ordered Hg₀.₂₅Zn₀.₇₅S(112̄0) slab (space group P3m1), t_film = 9.6 Å | r2SCAN+rVV10 (remark: doubtful: it includes the strain energy of another functional's geometry) | specific surface energy: 0.50 J/m2
Cd5STe4 (space group Imm2), (100) surface, 6.7 Å film | GGA-PBEsol | VBM depth below vacuum: 5.37 eV
Ag2Cr2O7 (space group P-1), Mg substituting for Ag (5-fold site), 1 in 8 | SOGGA11 | M_tot per cell: 1 Bohr magnetons | highest spin moment of any atom: 0.545 Bohr magnetons
Ag₂Pd₆Ge (space group P6̄2m) | GGA-PBEsol | electronic density of states near the Fermi level (within about 0.4 eV): 0.575 states/eV per atom